Calculated properties

PBEsol ΔSCF on r2SCAN+rVV10 geometries run on trimethylsilylated α-cristobalite SiO2(101) (2.4 OSiMe3/nm², 2.4 OH/nm²), C atom (in a molecule with no bond to the surface; bonded to 2 O and C) of intact adsorbed EtCOOH, adsorbate coverage of 0.61 per nm² (remark: not checked against measurements; one of several forms of this termination; at best metastable, as a reacted form is lower; less sure, as electrons probably drifted into a level that the hole pulls down) finished: core-level C 1s binding-energy shift relative to C bonded to 2 O and C in gaseous EtCOOH = -1.07 eV
r2SCAN ΔSCF on r2SCAN+rVV10 geometries run on bare (111)-oriented aluminum surface, C atom (bonded to H and 2 C; one of 2 alike) of intact adsorbed CoCp(CO)2, adsorbate coverage of 0.91 per nm² (remark: not checked against measurements; partly dissociated, with a bond stretched by over 18%) finished: core-level C 1s binding-energy shift (relative to C bonded to H, 2 C and Co in gaseous CoCp(CO)2, after adding the adsorbate-free surface's work function) = -3.02 eV, initial-state part of the C 1s shift (relative to C bonded to H, 2 C and Co in gaseous CoCp(CO)2, after adding the adsorbate-free surface's work function) = -0.96 eV, final-state (screening) part of the C 1s shift (relative to C bonded to H, 2 C and Co in gaseous CoCp(CO)2, after adding the adsorbate-free surface's work function) = -2.06 eV
RPBE run on rock-salt ZrN [Fm-3m], diffusion of the Ni_Zr-V_Zr complex, path: the lowest for long-range travel (remark: a rival form or path lies close; not checked against measurements) finished: volume of migration, defined as +∂Em/∂p = 5.6 Å3, dE_m/dε for in-plane biaxial strain, (001) plane (ε > 0 in tension, min. over orientations) = -151 meV/%, biaxial strain sensitivity of the activation energy for migration, (001) plane, tension positive, signed maximum over orientations = -113 meV/%, lowest (signed) strain coefficient of the migration energy among orientations, under uniaxial tension along [100] = -66 meV/%, upper limit over orientations of the slope of hopping barrier versus tensile strain, uniaxial loading along [100] = -35 meV/%
ωB97X-D3(BJ) run on O-transfer channel of the gas-phase NiCl2 + N2O reaction leading to NiOCl2 + N2 finished: activation entropy at 298 K and 1 bar (from separated reactants, quintet path) = -92.0 J/(mol K), zero-point contribution to the activation enthalpy (from separated reactants, quintet path) = -12.0 kJ/mol
PBEsol on r2SCAN geometries run on MoS2 monolayer with 5.7 added O atoms/nm², recoil ejection of SO3 from the surface, kick along the outward normal to the group SO3 as a whole with ligands that it shared with its neighbours, which has 1 S-Mo, 1 S-O and 1 O-Mo bonds to the surface and whose S lies 1.18 Å below the highest atom, 1.40 nm² cell at 0 K (remark: not checked against measurements) finished: unrelaxed removal energy of neutral SO3 (all atoms fixed) = 5.43 eV
ωB97M-V/SMD//B3LYP-D4 run on second transition state in the aqueous cleavage of the Si-N bond of Si(OPO(OH)2)(OH)2-NHSiH3 (a cluster model of nitride in phosphoric acid) by water (helped by NH3), 3 further explicit waters, etchant at 1 mol/L, associative path; at this point: Si-N breaks finished: Wiberg index of the scissile Si–N bond to the leaving group = 0.13, net atomic charge of the silicon centre from intrinsic atomic orbitals = 1.90 e, IAO charge on the leaving N = -1.00 e
B3LYP-D4/C-PCM with 12 explicit outer waters run on aqueous species Mg(C4H5O6)(H2O)5⁺, octahedral, singlet, ligand bound by 1 carboxyl O, protonated at alcohol O ×2 and carboxyl O; ligand, in any protonation state: L-tartrate finished: average Mg–O(carboxyl) bond length = 2.075 angstrom, average Mg–Ow bond distance = 2.112 angstrom, H-bond count with outer waters (solute as donor) = 9, nHB accepted from outer-shell waters = 7
HSE06 hybrid DFT run on B-Nb2O5, point defect F_i, chemical potentials referenced to the elemental phases (remark: a lower state may be missing; not checked against measurements) finished: E_form at the VBM (q = -1) = 2.34 eV
rev-vdW-DF2 on r2SCAN+rVV10 geometries run on organosilicate glass (SiCOH) with two methyl groups to three Si (modelled as Si27C18O45H54), one H2O molecule, at one cell's bottleneck, in a ring of 12 Si and 12 O atoms, centred 2.22 Å from the nearest atom of the undisturbed glass, closest contact H to H 1.95 Å (remark: not checked against measurements; the glass is a bond-switching model; a lower path may be missing) finished: Ea for permeation (highest transition state on the easiest route through the glass vs. the free gas) = 0.20 eV, activation energy for diffusion, from the most stable site to the top of the easiest path through the glass = 0.64 eV
PBEsol with a finer k-mesh on r2SCAN+rVV10 geometries run on orthorhombic (Pca2_1) Hf0.5Zr0.5O2(001) ferroelectric capacitor with Ti-terminated TiN(111) electrodes at zero bias, 8 cation planes thick, ordered alloy, rock-salt TiN strained to fit the film, abrupt single-domain model, polarization counted from cubic fluorite, with Ta in place of all the outermost cations and 1/2 O added for each outermost cation at its top interface, polarized away from the top interface (remark: the same calculation in HSE06 missed its lab check; the film became distorted at an interface) finished: electron barrier height for polarization directed away from the interface = 1.13 eV, electron injection barrier at the electrode to which the polarization points = 0.29 eV, hole injection barrier at the electrode from which the polarization points away = 2.88 eV, hole injection barrier at the electrode to which the polarization points = 3.72 eV
harmonic transition-state theory on RPBE//rev-vdW-DF2 run on splitting of surface-bound SiH2I2 into adsorbed SiHI2 and one hydrogen adatom on the silicon-terminated (112) face of tetragonal WSi2 precovered with 12.9 oxygen atoms per square nanometer, surface cell area 1.24 nm² (remark: the surface itself rearranges; may include a further rebuilding of the surface) finished: log10(k_rev/s⁻¹) at 300 °C, per site at unit coverages = -0.2, base-10 logarithm of the reaction probability per incident gas molecule at 300 °C, if not blocked by the layer = -19.1
HSE06 on r2SCAN geometries run on AlN(0001) fully capped at the top Al atoms by NH2 (three in four) and NH3 (one in four), recoil ejection of H from the surface, topmost H, bonded to 1 surface N atom, initial velocity along the outward normal, 1.00 nm² supercell, T = 0 K (remark: not checked against measurements) finished: energy required to fully detach neutral H without re-optimisation of any atomic positions = 5.02 eV
r2SCAN meta-GGA run on Mn substituting for Ni at the coincidence interface of NiAl(110) with Ta-terminated WC-type TaN(0001), one solute atom per 1.51 nm², matched at 13:20 surface cells, rotated by 16.1°, TaN strained by 1.5% and -0.6% (remark: not checked against measurements; an idealized interface, with no sites tried inside the TaN; the host has moments that may be an artifact; the conductor would break within itself first) finished: free surface segregation energy, bulk NiAl substitutional site → NiAl fracture surface (negative when surface-bound) = -0.63 eV
LAK on r2SCAN geometries run on amorphous GaZnO_x (Ga/Zn = 1/1), Zn atom (bonded to 3 O; to 4 O without the defect; 1.79 Å from the defect) at an O vacancy (charge 0; the missing O was bonded to 1 Ga and 2 Zn; nearest metals Ga at 1.5 Å, Zn at 1.6 Å, Zn at 1.8 Å, Zn at 2.9 Å and Zn at 3.8 Å) (remark: such values missed their lab check; a learned potential made the glass) finished: ⁶⁷Zn quadrupolar coupling constant C_Q = -24.1 MHz
r2SCAN ΔSCF on r2SCAN+rVV10 geometries run on clean wurtzite ZnO(10-10), surface Zn atom (bonded to 3 O, and to F of the adsorbate; level with the adsorbate-free surface's top heavy atom; Zn-O 1.93 to 2.08 Å, Zn-adsorbate F 1.94 Å) beside reacted HF (split into F (on Zn) and H (on O)), adsorbate coverage of 0.75 per nm² (remark: its lab check passed, but had no case like this; other products may be lower) finished: zinc 2p3/2 core-electron binding energy shift (ΔCEBE) from the same level in the substrate = 0.79 eV, Zn 2p3/2 XPS shift due to initial-state effects, measured from the substrate's own peak = 0.39 eV, final-state contribution to the Zn 2p3/2 core-level shift relative to the substrate peak = 0.40 eV
DD-PBE0 on HSE06 geometries run on 4H-SiC, P_Si–F_i, 4H polytype, charge +1, spin 1/2, on the quasi-cubic site of Si, about C1 symmetry, nucleus: F with 1 Si at 1.64 Å, part of the defect, 2.02 Å from the atom with the most spin (remark: this charge is never the stable one) finished: isotropic ¹⁹F hyperfine coupling constant = 683 MHz, ¹⁹F axial hyperfine parameter (A∥ − a_iso)/2 = 153 MHz, Voronoi spin population of the atom = 0.088 electrons
r2SCAN+rVV10//rev-vdW-DF2 run on the reaction Cu(CH3C(O)CHC(CH2)O)(P(CH3)3)* → Cu(P(CH3)3)* + CH3C(O)CHC(CH2)O* on Al/Cu-terminated η2-CuAl(001) (axes b < c < a) (remark: this method puts whole depositions too far uphill; a bond is so stretched that an adsorbate may be little more than its pieces) finished: surface reaction energy ΔE, each adsorbate in its own cell = -0.23 eV
harmonic transition-state theory on RPBE//rev-vdW-DF2 run on reaction Mo(CH2CHCH2)Cp(CO)2* + O* → Mo(CH2CCH2)Cp(CO)2* + OH* on Mo(321) precovered with 10.8 O per nm², surface cell area 1.67 nm² (remark: an adsorbed state may be short-lived; it may split as it lands; the barrier may be far too high, as the path may not begin at the reactant's lowest pose; may be too fast, as any rise to the separated fragments isn't counted) finished: log10(kf/s⁻¹) at 200 °C, per site at unit coverages = -38.4, log10(kf/s⁻¹) at 300 °C, per site at unit coverages = -30.0, log10(kf/s⁻¹) at 400 °C, per site at unit coverages = -24.1
HISS run on oxygen-vacancy–nitrogen complex near the interface of an amorphous Al2O3 film on amorphous InGaZnO4, z = 2.0 Å into amorphous Al2O3, with z = 0 at interface 1 (remark: one site in one model; a lower state of another sort isn't counted; a lower structure may be missing; the defect moves or rebonds away from this site; includes a wider rearrangement of the stack; an unsure charge correction; not checked against measurements) finished: dissociation energy for release of a free N atom, EF = E_VBM of a-InGaZnO4 = 9.84 eV, dissociation energy for release of a free N atom, EF at midgap of a-InGaZnO4 = 4.51 eV
GGA-PBEsol run on an α-In2Se3-type monolayer of Al2Se2Te (Se-Al-Se-Al-Te from the bottom), the polar form is the one with its fourfold metal below, in the reversed form with its fourfold metal above, on the polar form's lattice (remark: not checked against measurements; the gap closes away from the polar form, so it's sensitive to the k-mesh) finished: energy relative to the polar phase = 79.00 meV per 5-atom cell
rev-vdW-DF2 run on van der Waals homobilayer of CdI2 (twist angle θ = 0°, AbC BcA stacking), stacking order: bottom → top, anions: uppercase (remark: not checked against measurements) finished: energy of the valence band top measured from the vacuum level above = -6.406 eV, conduction band minimum relative to the top vacuum level = -4.289 eV
HISS run on O vacancy close to the SiO2/Si0.25Ge0.75(001) interface, with unstrained Si0.25Ge0.75, 5.4 Å into the amorphous SiO2 from interface 1, total charge 0, reaction: Si-Si + H2 → Si-H + H-Si (remark: one path at one site in one model; not checked against measurements) finished: ΔE‡ (forward) = 2.34 eV, back-reaction barrier, Eb,rev = 3.58 eV, energy difference between final and initial states, E_f − Ei = -1.23 eV
ωB97M-V/C-PCM//B3LYP-D4 run on H3O⁺-assisted B–O bond scission by aqueous H3PO4 in the B(OH)F–OSi(OH)3 cluster model of borosilicate glass, 3 more waters included explicitly, 1 mol dm⁻³ etchant with its components already associated, proceeds associatively (remark: this method missed its lab check) finished: ΔG(separated reactants → reactant complex) at 25 °C = 32.4 kJ mol⁻¹, ΔG‡(TS1) vs. separated reactants (B–O formation, 25 °C) = 44.9 kJ mol⁻¹, G_rel of the intermediate (adduct, 25 °C, separated reactants as reference) = 44.8 kJ mol⁻¹, ΔG‡ of the second TS (B–O scission with H transfer, 25 °C) measured from the separated reactants = 53.7 kJ mol⁻¹, Gibbs free energy of the product complex relative to the separated reactants at 25 °C = 42.0 kJ mol⁻¹
HSE06 hybrid DFT run on InP, point defect Re_In, lowest-energy configuration for each charge state finished: defect level E(+1/0) − Ev, hydrostatic strain with ΔV/V₀ = -1.5% = 0.534 eV, defect level E(+1/0) − Ev, hydrostatic strain with ΔV/V₀ = +1.5% = 0.574 eV, thermodynamic transition level ε(+1/0) relative to the valence band maximum under -2% biaxial strain in the (001) plane = 0.461 eV, thermodynamic transition level ε(+1/0) relative to the valence band maximum under +2% biaxial strain in the (001) plane = 0.455 eV, (+1/0) charge transition level above the VBM at -1% strain under uniaxial stress along [110] = 0.498 eV, (+1/0) charge transition level above the VBM at +1% strain under uniaxial stress along [110] = 0.528 eV